amorphous Si3N4 with 4.3 NH2 and 4.3 NH per 100 Å² of surface, reaction [C2F3O2]* + Hf(NMe2)4 → NMe2* + [C2F3O2]Hf(NMe2)3 (Hf(NMe2)4 = tetrakis(dimethylamido)hafnium) at a full inhibitor layer of CF3COOH (bound by CF3COOH + NH2* → C2O2F3* + NH3; 3.4 per nm²), less one molecule per cell,, surface cell area 1.16 nm²
functional: optB88-vdW//r²SCAN+rVV10
remark: not checked against measurements; its edge-sharing tetrahedra may be unusually reactive; one patch of a glass that a learned potential made; the slab has a lower form
reaction energy from the separated reactants to the adsorbed products: -1.64 eV
overall reaction energy, separated reactants to separated products: -0.80 eV